Relaxed structures from a DFT study of one impact of a neutral 50 eV Ar atom on Si(100)-(2×1), with one H on each dimer atom; on a line that passes 1.61 Å from H 1.4 Å above the top and 0.75 Å from H 1.4 Å above the top

They can include metastable forms, forms that only their symmetry keeps from distorting, and reference structures, such as a clean host or a free molecule. Many lattices were held, and may come from another functional. Learned potentials proposed many of the starting structures, and made any amorphous part.

A slab after an impact (48 H and 144 Si atoms), relaxed in r2SCAN with the first 64 atoms held:
192
Lattice="10.8715 10.8715 0 -10.8715 10.8715 0 0 0 27.1" pbc="T T F"
H 0.806 0.806 2.006
H 1.912 1.912 2.006
H -1.914 3.522 2
H 3.524 3.524 2.006
H -0.804 4.632 2
H 4.63 4.63 2.006
H -4.63 6.241 2.006
H 0.804 6.239 2
H 6.242 6.242 2.006
H -3.524 7.348 2.006
H 7.348 7.348 2.006
H 1.914 7.35 2
H -7.35 8.957 2
H -1.912 8.959 2.006
H 3.522 8.957 2
H 8.959 8.959 2.006
H -6.239 10.068 2
H -0.806 10.066 2.006
H 4.632 10.068 2
H 10.066 10.066 2.006
H -4.632 11.675 2
H 0.806 11.677 2.006
H 6.239 11.675 2
H -3.522 12.786 2
H 1.912 12.784 2.006
H 7.35 12.786 2
H -1.914 14.393 2
H 3.524 14.395 2.006
H -0.804 15.504 2
H 4.63 15.502 2.006
H 0.804 17.111 2
H 1.914 18.222 2
Si 0 0 2.928
Si -2.718 2.718 2.928
Si 2.718 2.718 2.928
Si -5.436 5.436 2.928
Si 0 5.436 2.928
Si 5.436 5.436 2.928
Si -8.154 8.154 2.928
Si -2.718 8.154 2.928
Si 2.718 8.154 2.928
Si 8.154 8.154 2.928
Si -5.436 10.872 2.928
Si 0 10.872 2.928
Si 5.436 10.872 2.928
Si -2.718 13.589 2.928
Si 2.718 13.589 2.928
Si 0 16.307 2.928
Si -1.359 1.359 4.287
Si -4.077 4.077 4.287
Si 1.359 4.077 4.287
Si -6.795 6.795 4.287
Si -1.359 6.795 4.287
Si 4.077 6.795 4.287
Si -9.513 9.513 4.287
Si -4.077 9.513 4.287
Si 1.359 9.513 4.287
Si 6.795 9.513 4.287
Si -6.795 12.231 4.287
Si -1.359 12.231 4.287
Si 4.077 12.231 4.287
Si -4.077 14.948 4.287
Si 1.359 14.948 4.287
Si -1.359 17.666 4.287
Si -5.648 13.801 5.5
Si -2.713 5.431 5.627
Si 0.02 8.136 5.623
Si -8.159 10.876 5.642
Si 2.721 10.867 5.627
Si 5.441 13.584 5.628
Si -2.72 16.307 5.644
Si 0.003 19.021 5.633
Si -0.001 2.718 5.661
Si 2.701 5.452 5.656
Si -5.427 8.143 5.661
Si 5.436 8.154 5.66
Si -2.656 10.808 5.656
Si 8.157 10.868 5.662
Si 0.01 13.58 5.661
Si 2.723 16.302 5.662
H -4.501 13.044 6.249
Si -1.377 4.089 7.007
Si -4.053 6.767 7.006
Si 1.34 6.81 7.017
Si -6.816 9.511 6.993
Si -1.299 9.452 7.024
Si 4.064 9.531 7.004
Si -9.505 12.21 7.012
Si 1.387 12.207 7.006
Si 6.781 12.244 7.005
Si 4.102 14.925 7.003
Si -1.363 14.958 7.003
Si -4.054 17.658 7.008
Si 1.346 17.676 7.004
Si -1.337 20.364 7.005
Si 4.034 4.116 7.082
Si -3.868 12.011 7.27
Si -5.396 5.394 8.366
Si -0.027 5.455 8.367
Si -2.676 8.102 8.371
Si 2.703 8.176 8.363
Si 0.057 10.827 8.37
Si -5.516 10.85 8.428
Si 5.414 10.894 8.363
Si -8.145 13.544 8.391
Si -2.671 13.631 8.447
Si 2.76 13.552 8.365
Si 8.133 13.607 8.368
Si -5.379 16.287 8.383
Si -0.027 16.337 8.372
Si -2.682 18.996 8.369
Si 2.686 19.048 8.37
Si 0.029 21.706 8.373
Si -1.353 1.352 9.639
Si 1.348 4.071 9.649
Si -6.784 6.788 9.621
Si 4.085 6.79 9.639
Si 6.805 9.515 9.631
Si 1.373 14.944 9.625
Si -4.057 9.483 9.653
Si -1.302 12.203 9.677
Si -4.066 4.065 9.817
Si -1.353 6.775 9.827
Si -9.508 9.509 9.823
Si 1.378 9.499 9.825
Si 4.093 12.227 9.815
Si -4.072 14.941 9.843
Si -1.349 17.673 9.825
Si -6.81 12.233 9.857
Si 2.724 5.426 10.946
Si 5.452 8.15 10.939
Si 2.728 16.306 10.942
Si 0.017 2.686 10.965
Si -5.431 8.132 10.962
Si 8.181 10.846 10.957
Si -2.705 10.859 10.965
Si 0.041 13.587 10.972
Si -2.695 5.401 11.225
Si 0.014 8.137 11.216
Si -8.185 10.881 11.245
Si 2.741 10.862 11.215
Si -5.431 13.585 11.234
Si 5.464 13.566 11.219
Si -2.705 16.31 11.221
Si -0.012 19.047 11.232
Si -4.138 6.848 12.443
Si 6.731 6.879 12.444
Si -6.719 9.43 12.436
Si 4.181 9.427 12.441
Si 6.923 12.144 12.448
Si -1.266 14.866 12.446
Si 4.016 15.016 12.427
Si 1.444 17.594 12.429
Si 1.193 1.369 12.499
Si -1.275 3.946 12.456
Si 3.989 4.144 12.452
Si 1.446 6.698 12.452
Si -1.422 9.572 12.452
Si 9.503 9.677 12.49
Si -3.989 12.142 12.454
Si 1.311 12.296 12.461
Si 2.201 3.177 13.64
Si 0.516 4.897 13.646
Si 4.941 5.936 13.645
Si -7.636 7.636 13.649
Si 3.239 7.64 13.647
Si 7.695 8.672 13.628
Si 5.975 10.355 13.643
Si 0.527 15.801 13.649
Si -3.22 8.645 13.654
Si -4.924 10.346 13.653
Si -0.493 11.37 13.656
Si 8.759 12.977 13.678
Si -2.193 13.074 13.656
Si 2.232 14.099 13.658
Si 4.936 16.802 13.652
Si 10.47 11.268 13.966
H 2.599 2.85 15.043
H 0.15 5.284 15.042
H 5.314 5.564 15.042
H -8.01 8.011 15.044
H 8.022 8.276 15.033
H -5.295 10.724 15.049
H 5.58 10.714 15.04
H 8.268 13.47 15.003
H 0.15 16.175 15.044
H 5.309 16.425 15.048
H 2.886 8.022 15.051
H -2.847 8.274 15.052
H -0.13 10.996 15.056
H -2.568 13.449 15.053
H 2.612 13.741 15.057
